Calculated properties

Within DFT-PBEsol, the (10-10) facet of Co1 Ga6 Ni2 [No. 164] (3.5 Å film) is found to have a calculated band gap of 0.0 eV.
Within DFT (LDA), the (101) facet of Ba1 Se2 Zn1 [No. 84] (4.3 Å film) is found to have a calculated band gap of 2.4 eV.